Q: What does MACE-MPA-0 (machine-learned potential) give for AuCoGa3 (P3m1) (remark: without LO-TO splitting)?
A: The highest zone-center phonon is 219 cm⁻¹.

Q: What does PET-OMat-S (machine-learned potential) give for PbSSeSn (Pmm2) ((001) in-plane biaxial strain of -2.25%, no out-of-plane cell relaxation) (remark: without LO-TO splitting)?
A: The highest zone-center phonon is 152 cm⁻¹.

Q: What does r²SCAN+D3(BJ)-ATM give for antifluorite dirubidium selenide ((110)-plane biaxial strain: +0.8%) (remark: without LO-TO splitting)?
A: The highest zone-center phonon is 104 cm⁻¹.

Q: What does GGA-PBE give for La3NPb (Pm-3m) (external pressure of 1 GPa) (remark: without LO-TO splitting)?
A: The highest zone-center phonon is 306 cm⁻¹.